{"compound": "diamond cubic Si", "space_group": "Fd-3m", "system": "Ge on Si's site next to Zn on Si's site, charge 0, spin 1, about Cs symmetry, nucleus: Zn with 3 Si at 2.33 to 2.44 Å and 1 Ge at 2.50 Å, part of the defect, 2.5 Å from the atom with the most spin", "method": "r2SCAN on HSE06 geometries", "remark": "the ground state is unsure; the isotropic part lacks core polarization", "⁶⁷Zn Fermi contact parameter a [MHz]": -13.2, "⁶⁷Zn anisotropic hyperfine constant b (A∥ = a + 2b) [MHz]": -4.37}
{"compound": "zinc oxide", "system": "vacant O site next to a vacant Zn site, charge +2, spin 1, about Cs symmetry, nucleus: Zn with 4 O at 1.90 to 2.00 Å, 4.69 Å from the atom with the most spin", "method": "r2SCAN on HSE06 geometries", "remark": "the isotropic part lacks core polarization", "⁶⁷Zn Fermi contact parameter a [MHz]": -5.16, "⁶⁷Zn anisotropic hyperfine constant b (A∥ = a + 2b) [MHz]": 0.75}